Task: estimate the PBEsol result for GaAlIn₂Sb₄ (space group Pm).
Answer: formation energy -0.07 eV per atom

Q: What does SCAN give for the (110) surface of rock-salt YN (space group Fm-3m) (6.9 Å film)?
A: The ionization potential is 2.96 eV.

Q: What does PBEsol give for zinc silicon nitride (space group P3m1)?
A: The volume is 10.5 Å³ per atom.

Q: What does PBEsol give for a neutral O interstitial in tetragonal tungsten silicide (Si-rich environment, 27 atoms per supercell) (remark: doubtful: it includes the strain energy of another functional's geometry)?
A: The formation energy is 1.52 eV.

Q: What does PBEsol give for the (11-20) surface of Cd4HgTe5 (space group R3m) (4.6 Å film)?
A: The mean distance to the nearest neighbour is 2.743 Å, the distance between the film's outermost nuclei is 2.851 Å and the shortest distance between two atoms is 2.741 Å.

Q: What does PBEsol give for a neutral Ni antisite on the Si site in NiCo₃Si₈ (space group Pm3̄m) (supercell of 24 atoms)?
A: The density of states within about 0.4 eV of the Fermi level is 0.400 states/eV per atom.

Task: estimate the PBEsol result for the wurtzite boron monophosphide(101̄0) surface (space group P6₃mc) (t_film = 16.5 Å).
Answer: electron affinity 4.54 eV

Task: estimate the PBE+D3 result for Ge₂SnSiO₈ (space group Immm).
Answer: calculated widest gap near the Fermi level 1.764 eV and calculated gap between filled and empty levels 1.764 eV

In the lab, Co (β (HCP), P63/mmc) shows a mean surface energy of 2.1 J/m².
Task: estimate the PBEsol result for the (10-10) surface of hcp Co (space group P63/mmc) (6.4 Å film).
Answer: surface energy 2.71 J/m²

Task: estimate the HSEsol result for the neutral S vacancy in calcium sulphate (space group Pmn2₁) (supercell of 24 atoms) (remark: doubtful).
Answer: calculated widest gap near the Fermi level 3.174 eV

Task: estimate the PBEsol result for InAl₅As₅P (space group Cm) (remark: doubtful).
Answer: mean electron effective mass 0.32 electron masses

Task: estimate the PW91 result for a (112̄0)-cut slab of ZnSiAsSb (thickness ≈ 8 Å, indices referred to the ordered cell, Bi substituted for the outermost As).
Answer: electron affinity 4.29 eV